Calculated properties

a Si vacancy near the pseudomorphic Si0.75Ge0.25/Si(001) interface (3.4 Å on the silicon side of interface no. 1) was studied in HISS (remark: one site in one model; shallow levels aren't counted; a nearby site is lower; a lower state of another sort isn't counted), where its stable charge with the Fermi level at the VBM of Si0.75Ge0.25 equals 1 e and its stable charge with the Fermi level at the CBM of Si0.75Ge0.25 equals -2 e.